Simulation summary

crystal; symmetry; functional; dip position in the reflection spectrum [nm]; reflectance R(λ_dip) [%]
ScZrFeIr; F-43m; r2SCAN; 440; 48
tetragonal RhBi4; P4/nbm; r2SCAN+rVV10; 520; 57
cubic MgIrCuIn; F-43m; r2SCAN; 460; 40
hexagonal Mg3Pd2AuGa3; P-62m; r2SCAN; 430; 48
hexagonal ScHf5Zr3; P6_3/mcm; r2SCAN; 600; 51
Sr12Cu6In; Im-3; r2SCAN; 420; 43
BaIrO3; P63mc; r2SCAN; 600; 10
CaNiAs; P-6m2; r2SCAN; 550; 38
tetragonal Ti5InBi2; I4/mcm; r2SCAN; 490; 41
tetragonal Cs2Rb4Au2O; I4/mmm; r2SCAN; 620; 0.0
tetragonal Sr2CoFeO6; I4/mmm; r2SCAN+U; 700; 31
LaPdCuP2; I-4m2; r2SCAN; 610; 45
monoclinic MgZr2TaN4; P2/m; r2SCAN; 410; 11
Mg8RuAg2; Immm; r2SCAN; 690; 62
YPdAuIn; F-43m; r2SCAN; 440; 26
hexagonal Hf4GaAsN2; P-6m2; r2SCAN; 520; 51